First-principles data

Within HSE03, Ti2CuAg3 (P-6m2) (+1.5% biaxial strain in the (11-20) plane) is found to have a volume of 16.5 Å³/atom.
Ni3AuIn4 (Im-3m, no. 229) was studied in r2SCAN meta-GGA, where its volume equals 16.4 Å³/atom.